Computed values

DFT (r2SCAN) predicts that interstitial H at the metastable form of the coincidence interface of IrAl(110) with O-terminated α-quartz SiO2(0001) (one impurity atom per 1.27 nm², near-coincidence match of 10:6 surface cells, in-plane rotation 0°, misfit accommodated by straining SiO2 1.4% and -0.6%) (remark: not checked against measurements; an idealized interface, with no sites tried inside the SiO2; the partner has distorted; the clean interface may be only metastable; the host has moments that may be an artifact; the conductor would break within itself first; the fracture surfaces are metastable; the bare oxygen-rich face may have a lower form) has a free-surface segregation energy (interstitial, bulk IrAl reference, solute on the IrAl fracture face, negative = binding) of -2.44 eV.